{"compound": "Zn2CdS3", "space_group": "Cc", "method": "r²SCAN", "rms displacement at 298 K (S, a) [Å]": 0.097, "rms displacement at 298 K (S, b) [Å]": 0.096, "rms displacement at 298 K (S, c) [Å]": 0.098}
{"compound": "Al2Mn3Ge", "space_group": "Cmmm", "method": "r2SCAN + SOC", "magnetic anisotropy constant [MJ/m³]": 0.016, "magnetic anisotropy energy [meV per magnetic atom]": 0.0028}
{"compound": "Ni17LaCa", "space_group": "R3m", "method": "r2SCAN + SOC", "orbital moments (spins along c, La) [μB]": -0.011, "orbital moments (spins along a, La) [μB]": -0.010}
{"compound": "PtSn4/ZnO(000-1) contact", "method": "r²SCAN", "interface energy [J/m²]": 1.06}
{"compound": "ordered InSe0.75S0.25", "space_group": "P6_3mc", "method": "HSE06 + SOC", "undoped conductivity over relaxation time (a, 600 K) [×10¹⁸ per Ω m s]": 1.4e-05, "undoped conductivity over relaxation time (a, 900 K) [×10¹⁸ per Ω m s]": 0.0014, "undoped conductivity over relaxation time (c, 600 K) [×10¹⁸ per Ω m s]": 2.9e-05}
{"compound": "YbPt2Si2", "space_group": "I4/mmm", "method": "r²SCAN", "field gradient Vzz (Pt) [×10²¹ V/m²]": -5.00, "field gradient's asymmetry (Pt)": 0.00, "field gradient Vzz (Si) [×10²¹ V/m²]": 0.28}
{"compound": "BiY3O7", "space_group": "P-1", "system": "W on the Bi site, site 1a at 0 0 0, in equilibrium with the phases into which the crystal would decompose", "method": "r2SCAN with HSE06 band edges", "formation energy with Fermi level in mid gap [eV]": 0.11}
{"compound": "Nb4O5(100) [P4_2/nmc]/Ba2BiSbO6(11-20) [R-3] interface", "method": "r2SCAN+rVV10 with HSE06 band edges", "remark": "this method failed a lab check: a barrier's change between two metals on one substrate", "electron barrier [eV]": 0.30}
{"compound": "Ga5P3Te2S", "space_group": "Pmm2", "method": "r²SCAN", "rms displacement at 298 K (Ga, a) [Å]": 0.096, "rms displacement at 298 K (Ga, b) [Å]": 0.090, "rms displacement at 298 K (Ga, c) [Å]": 0.097, "rms displacement at 298 K (P, a) [Å]": 0.085, "rms displacement at 298 K (P, b) [Å]": 0.085, "rms displacement at 298 K (P, c) [Å]": 0.087}
{"compound": "stannite Ag2CdGeSe4", "space_group": "I-42m", "system": "Li on Cd's site", "method": "HSE", "transition level above valence band (0/-1) [eV]": 0.05, "transition level below conduction band (0/-1) [eV]": 0.82}
{"compound": "AuOF", "space_group": "R-3", "system": "F on O's site", "method": "r2SCAN with HSE06 band edges", "transition level below conduction band (0/-1) [eV]": 0.32}
{"compound": "Y3RhN", "space_group": "Cmcm", "method": "r²SCAN", "energy above hull [meV/atom]": 109, "cohesive energy [eV/atom]": 5.59, "states at Fermi level [per eV per atom]": 0.38, "unenhanced Sommerfeld coefficient [mJ/(mol K²)]": 4.55, "density [g/cm³]": 6.25}
{"compound": "Zn3Au2", "space_group": "Cmcm", "system": "197Au Mössbauer parameters", "method": "r²SCAN", "quadrupole splitting (Au) [mm/s]": -1.29, "field gradient Vzz (Au) [×10²¹ V/m²]": -12.1, "field gradient's asymmetry (Au)": 0.20}
{"compound": "Nb14FeIr", "space_group": "P4/mmm", "method": "r²SCAN", "Curie temperature [K]": 237, "mean field temperature [K]": 310, "Curie Weiss temperature [K]": 310, "magnon bandwidth [meV]": 142}
{"compound": "CeSnOS2", "space_group": "P4/nmm", "method": "r²SCAN", "interband ε2 (0.5 eV)": 19, "interband ε2 (0.75 eV)": 3.8, "interband ε2 (1 eV)": 1.7, "interband ε2 (1.25 eV)": 1.8, "interband ε2 (1.5 eV)": 1.9, "interband ε2 (2 eV)": 2.6}
{"compound": "Sr2Al2GeO7", "space_group": "P21", "method": "r²SCAN", "remark": "signs depend on the cell's orientation", "Pockels coefficient (r52) [pm/V]": -0.10, "Pockels coefficient (r63) [pm/V]": -0.08}
{"compound": "SrBaOTe", "space_group": "P4/nmm", "method": "r2SCAN + SOC", "undoped carriers of each sign (900 K) [per cm³]": 1.1e+15}
{"compound": "MnBaC", "space_group": "P4/nmm", "method": "r2SCAN + SOC", "orbital moments (spins along c, Ba) [μB]": 0.001, "orbital moments (spins along c, Mn) [μB]": 0.020, "orbital moments (spins along a, Ba) [μB]": 0.002, "orbital moments (spins along a, Mn) [μB]": 0.011}
{"compound": "KCrZrS4", "space_group": "Pm", "method": "r2SCAN + SOC", "orbital moments (spins along [103], Cr) [μB]": -0.016, "orbital moments (spins along b, Cr) [μB]": -0.015}
{"compound": "BaIr2", "space_group": "P6/mmm", "method": "r²SCAN", "quadrupole coupling size (Ir) [MHz]": 321, "highest NQR line (Ir) [MHz]": 172}
{"compound": "Ga2Pt2NiMnTi2", "space_group": "P-4m2", "method": "r2SCAN + SOC", "orbital moments (spins along a, Ni) [μB]": 0.017, "orbital moments (spins along a, Ga) [μB]": 0.002}
{"compound": "C4H6ClCuN10", "space_group": "P2/c", "system": "valence-band holes", "method": "r2SCAN + SOC", "remark": "The undoped crystal's own electrons and holes change the coefficient by 10 μV/K or more up to 10¹⁸ per cm³ at 300 K, up to 10²⁰ at 600 K and up to 10²⁰ at 900 K, and the second set's often at heavier doping and lower temperature too. Those values hang on the gap, and on giving electrons and holes the same relaxation time. r2SCAN usually makes a gap too narrow; The holes are so heavy that they may hop rather than move in bands, which the calculation assumes", "highest power factor over relaxation time (900 K) [×10¹⁰ W/(m K² s)]": 9.5}
{"compound": "HfH2(112) [I4/mmm] on an In2O3(100) [Ia-3] substrate", "method": "r2SCAN+rVV10", "interface dipole [eV]": -1.43}
{"compound": "Zn3Sr4", "space_group": "R-3m", "method": "r²SCAN", "resistivity times mean free path along worst axis [×10⁻¹⁶ Ω m²]": 45.5}
{"compound": "PtV2N", "space_group": "R-3m", "method": "r2SCAN + SOC", "orbital moments (spins along c, Pt) [μB]": -0.007}
{"compound": "TaAs(001) [I4_1md] on a Zr3AlN(010) [Cmcm] substrate", "method": "r2SCAN+rVV10", "remark": "the work of separation and contact potential missed their lab checks", "work of separation [J/m²]": 3.14}
{"compound": "IrZr10Sb5", "space_group": "I422", "method": "r²SCAN", "field gradient Vzz (Ir) [×10²¹ V/m²]": 19.9, "field gradient's asymmetry (Ir)": 0.00, "quadrupole coupling size (Ir) [MHz]": 393, "highest NQR line (Ir) [MHz]": 196}
{"compound": "AuAlSe2", "space_group": "P42/m", "system": "197Au Mössbauer spectrum", "method": "r2SCAN+rVV10", "quadrupole splitting (Au) [mm/s]": -5.23, "field gradient Vzz (Au) [×10²¹ V/m²]": -49.0, "field gradient's asymmetry (Au)": 0.19}
{"compound": "Sn13Pt4Ca7", "space_group": "P4/m", "method": "r²SCAN", "field gradient Vzz (Pt) [×10²¹ V/m²]": -7.66, "field gradient's asymmetry (Pt)": 0.30}
{"compound": "IrV2N", "space_group": "R-3m", "method": "r²SCAN", "quadrupole coupling size (Ir) [MHz]": 272, "highest NQR line (Ir) [MHz]": 136}
{"compound": "α-quartz SiO2", "space_group": "P3221", "system": "Al on Si's site next to Al on Si's site", "method": "HSE", "remark": "the host may rearrange around Al_Si–Al_Si(+1)", "net spin moment (charge +1) [μB]": 1}
{"compound": "AgInMo2O8 (silver indium molybdate)", "space_group": "C2", "method": "r²SCAN", "spin polarisation at Fermi level [%]": -48}